Simulation summary

* beta-Si3N4 in P6_3/m, C incorporated on the Si sublattice, overall spin moment 0 μB when the defect charge is -2, 1 μB when it is -3: hybrid DFT (HSE06) (remark: one charge is never the lowest (negative U); from an extrapolated curve; such values missed their lab check) E(q = -3, Req of q = -2) − E(q = -3, Req of q = -3) 2.86 eV
* wurtzite GaN, Sn incorporated on the Ga sublattice neighboring F at an interstitial site, charge 0, Cs symmetry, local vibrational mode: the 3rd highest of 6, mostly of atoms other than the defect's F: HSE06 at r2SCAN's lattice (remark: may lie within the host's longitudinal optical band) harmonic wavenumber 785 cm⁻¹
* α-Al2O3, Ga incorporated on the Al sublattice neighboring Cu at an interstitial site, charge +3, spin 1, about C1 symmetry, nucleus: O with 4 Al at 1.91 to 2.12 Å and 1 Cu at 1.92 Å, 1.92 Å from the atom with the most spin, the lower in isotropic coupling's size of 2 such: DD-PBE0 on HSE06 geometries a_iso(¹⁷O) -19.9 MHz, uniaxial hyperfine constant b of the oxygen-17 nucleus (A∥ = a + 2b) -14.5 MHz, nuclear quadrupole coupling constant of ¹⁷O -3.37 MHz, local spin population from Voronoi analysis 0.150 electrons
* HfSiO4 in I4_1/amd, Si antisite on the Hf site neighboring a Si antisite on the Hf site, charge state 0: DFT (r2SCAN) q_Bader(O) averaged over 2 atoms 1.3 Å from the defect center -1.60 e, q_Bader(Si) averaged over 2 atoms 2.1 Å from the defect center 3.22 e, q_Bader(O) averaged over 2 atoms 2.4 Å from the defect center -1.59 e, q_Bader(O) at 2.8 Å from the defect centre (mean of 2 atoms, lower-valued of 2 distinct sets there) -1.58 e, average Bader charge of 2 O atoms 2.8 Å from the defect center (higher-valued of 2 types at that distance) -1.47 e, q_Bader(O) averaged over 2 atoms 3.4 Å from the defect center -1.57 e
* wurtzite ZnO, N incorporated on the O sublattice neighboring a Zn vacancy, total magnetization (μB): 0 for q = +3, 1 for q = +2, metastable minimum for q = +2: HISS (remark: it has rearranged away from the named sites; the same atoms are lower as another defect; one charge is never the lowest (negative U); such values missed their lab check) E(q = +3, Req of q = +2) − E(q = +3, Req of q = +3) 1.56 eV, Huang–Rhys factor in charge state +3, starting from the geometry of charge state +2 53, 1D effective phonon energy ħΩ, charge +3, +3/+2 CCD 27 meV, 1D effective phonon energy ħΩ, charge +2, +3/+2 CCD 32 meV
* a-In–Ga–Zn–O with cation ratio In:Ga:Zn = 4:1:1, Ga atom (bonded to 4 O at 1.82 to 1.96 Å), quenched, defect-free, sample ID 7: r2SCAN with semicore states (remark: such values missed their lab check; a learned potential made the glass; the sign means little, as η is near 1) C_Q(⁷¹Ga) -21.7 MHz
* elementary step Al(C2H5)3Cl* → Al(C2H5)2Cl* + C2H5* on RuAl(110) with mixed Al/Ru termination: harmonic transition-state theory on r2SCAN+rVV10//rev-vdW-DF2 (remark: the same calculation in rev-vdW-DF2 missed its lab check on barriers; a bond is so stretched that an adsorbate may be little more than its pieces; the slab's lower magnetic state isn't used) log10(k1/s⁻¹), forward step, T = 200 °C 6.7, log10(k1/s⁻¹), forward step, T = 300 °C 7.8, log10(k1/s⁻¹), forward step, T = 400 °C 8.5
* the reaction N(CH3)3* → CH3N(CH2)CH3* + H* on Al-terminated NiAl(100): RPBE//rev-vdW-DF2 (remark: not checked against measurements) energy change of the surface reaction, each species adsorbed on its own -0.56 eV